Within GGA-PBEsol, LiYSe2 (space group R-3m) is found to have a Debye temperature from elastic constants of 286.8 K. Within PBE+SOC, fcc gold is found to have a DOS near E_F (about ±0.2 eV) of 0.295 states/eV per atom and a mean carrier speed at the Fermi energy of 13.01 10⁵ m/s. hcp elemental cadmium (space group P63/mmc) was studied in PBE+D4 (remark: without LO-TO splitting), where its ω_max(Γ) equals 120 1/cm. Within GGA-PBE, w-boron nitride (at 2.5 gigapascals) is found to have an electron effective mass of 0.41 m_0. ε-zirconium(II) hydride (at 8 gigapascals) was studied in GGA-PBE, where its ρ_0λ within the basal plane equals 19.84 10⁻¹⁶ Ω m² and its (ρλ)_c equals 18.49 10⁻¹⁶ Ω m². Within GGA-PBEsol, SrZn2Sb2 (space group P-3m1) (+3% biaxial strain in the (0001) plane) is found to have an energy difference ΔE with respect to the unstrained lattice of 14.32 meV/atom and an average in-plane stress (tensile positive) of 2.706 GPa. zirconium monotelluride (space group P-6m2) was studied in GGA-PBEsol, where its K_0 equals 105 GPa. magnesite (MgCO3) (space group R-3c) (-1% biaxial strain in the (0001) plane) was studied in GGA-PBEsol, where its calculated band gap equals 4.92 eV. Within GFN1-xTB (tight binding), GaInP2 (space group P3m1) is found to have a cell volume per atom of 24.1 A^3/atom. β-MgPd3 (at the lattice parameters of TiPd3) was studied in GGA-PBEsol, where its λ equals 0.284 and its electron mean free path λ (300 K) equals 12.56 nm. Experiment gives ZnSe (F-43m) a band gap of 2.7 eV (p-type). Within DFT-LDA, zinc-blende ZnSe (space group F-43m) is found to have a calculated band gap of 1.24 eV. TiWN (space group I41md) was studied in r2SCAN meta-GGA, where its DOS near E_F (about ±0.2 eV) equals 0.492 states/eV per atom, its Hill shear modulus equals 135.1 GPa, its polycrystalline Young's modulus (Hill) equals 348.8 GPa, its elastic stiffness c11 equals 517.3 GPa, its elastic stiffness c12 equals 166.7 GPa and its elastic stiffness c13 equals 186.4 GPa. In the lab, Ni2Si (orthorhombic, Pnma) shows a formation enthalpy of -34.1 kcal/mol (298 K). dinickel silicide (space group I4/mmm) was studied in GGA-PBEsol, where its formation energy per atom equals -0.43 eV atom⁻¹. Within GGA-PBEsol, GaAl2P2As (space group I-4m2) is found to have a formation energy per atom of -0.46 eV atom⁻¹. Within GGA-PBEsol, PtAl4 (space group I4/mmm) is found to have an intrinsic resistivity at 300 K of 8.0 μΩ cm. Within GGA-PBEsol, ZrTi2C3 (space group I4/mmm) is found to have a ρ_calc of 5.642 g/cm³, an average distance from each atom to its closest neighbor of 2.136 Å, a lattice constant a of 3.147 Å, a c-axis length of 13.25 Å and an avg. NN distance at the Ti site (6 neighbors) of 2.208 Å.